First-principles data

At the one-shot HSE06 on r²SCAN+rVV10 orbitals and geometries level, a free-standing (110) film of 4 cation layers cut from rutile (P42/mnm) TiO2 (2×1 cell, with 1 × (O replaced by 2 F) on each face per 38 Å² cell) (remark: not checked against measurements; these methods wrongly put other TiO2 phases below rutile) shows an energy relative to the bulk rutile (P42/mnm) phase and free HF and H2O at 0 K of -27.1 meV per cation.